According to rev-vdW-DF2, substitutional W on one Al site 2.9 Å below the Al-terminated NiAl(100) surface (remark: this method missed its lab check on pure metals) has an energy of the impurity at this site relative to the same kind of site 5.7 Å deep (negative means more stable here) of -0.17 eV.